{"formula": "SiClF₂", "sg": "P-1, No. 2", "xc": "DFT-r2SCAN", "volume [Å³/atom]": 20.6}